Crystal & System & Theory & r.m.s. radius of the orbital that loses an electron on vertical ionisation [Å] \\
\hline
gaseous Al(vinyl)2 & name: divinylaluminium & ωB97M-V//ωB97X-D3(BJ) & 1.8 \\
gaseous In(vinyl) & name: vinylindium & ωB97M-V//ωB97X-D3(BJ) & 2.0 \\
gaseous Ir(PF3)3 & name: tris(trifluorophosphine)iridium & ωB97M-V//ωB97X-D3(BJ) & 1.9 \\